Computed values

RPBE run on near-interface oxygen vacancy in a-Hf0.5Zr0.5O2/a-SiO2, 0.3 Å into the amorphous Hf0.5Zr0.5O2 from interface 1, total charge 0, reaction: the O vacancy + H2 → 2 H on its cations (remark: one path at one site in one model; the H2 is bound to the site; not checked against measurements) finished: ETS relative to neutral site + H2(g) = 1.01 eV, formation energy of the final state from the neutral site and gas-phase H2 = -0.09 eV